First-principles data

According to GGA-PBEsol, Nb5Ge3 [I4/mcm] (at p = 15 GPa) has a volume of 15 Å³/atom. According to r²SCAN, BeCdPb2As4 [I-4] has a density of states within about 0.2 eV of the Fermi level of 0.059 states/eV per atom.